First-principles data

According to PBEsol on HSE06 geometries, a nitrogen–zirconium defect pair (N_O–Zr_Hf) in ferroelectric orthorhombic hafnium oxide (charge 0, spin 1/2, on the O site with 3 Hf at a mean 2.10 Å, about C1 symmetry, nucleus: O with 4 Hf at 2.13 to 2.24 Å, 2.78 Å from the atom with the most spin) (remark: the electron may be partly the host's own) has a Fermi contact hyperfine coupling a_iso of ¹⁷O of -8.29 MHz, a ¹⁷O dipolar hyperfine coupling T (A∥ = a_iso + 2T) of -4.70 MHz, a ¹⁷O nuclear quadrupole coupling e²Qq/h of -1.55 MHz and a spin density integrated over the atom's Voronoi cell of 0.029 electrons.
At the PBEsol on HSE06 geometries level, a chlorine–fluorine defect pair (Cl_O–F_O) in α-alumina (charge +1, spin 1/2, about C1 symmetry, nucleus: O with 4 Al at 1.77 to 2.20 Å, 2.2 Å from the atom with the most spin) (remark: this charge is never the stable one) shows a Fermi contact hyperfine coupling a_iso of ¹⁷O of -130 MHz, a ¹⁷O dipolar hyperfine coupling T (A∥ = a_iso + 2T) of -12.1 MHz, a ¹⁷O nuclear quadrupole coupling e²Qq/h of -2.15 MHz and a spin density integrated over the atom's Voronoi cell of 0.096 electrons.